{"formula": "GaN (gallium nitride)", "case": "complex of Ga-site In and Ga-site Fe, charge +1, spin 2, about Cs symmetry, nucleus: Fe with 4 N at 1.89 to 1.94 Å, part of the defect and with the most spin", "xc": "HSE06", "remark": "transition-metal guests' couplings missed their lab check; the orbital term is left out, and may be large", "principal component of the ⁵⁷Fe hyperfine tensor (smallest in absolute value) [MHz]": -12.7, "⁵⁷Fe hyperfine coupling constant A2 (principal values A1, A2, A3 in order of magnitude) [MHz]": -14.9, "⁵⁷Fe HFC tensor eigenvalue of greatest magnitude [MHz]": -15.3, "core-electron contribution to the iron-57 contact hyperfine constant [MHz]": -31.1}